First-principles data

Q: What does r2SCAN meta-GGA give for a (101) slab of SrUO₃ (strontium uranium oxide) (#62) (remark: may be polar)?
A: The surface energy per unit area is 0.82 J/m2.